Simulation summary

Formula & Symmetry & Functional & Remark & Optical dielectric constant & measured \\
\hline
Cu2O (cuprous oxide) & Pn-3m & DFT-r2SCAN & a coarse k-mesh leaves it low & 8.2 & electronic permittivity = 6.5 (cubic) \\
CuAlS2 (copper aluminum disulfide) & I-42d & DFT-r2SCAN & a coarse k-mesh leaves it low & 6.0 & - \\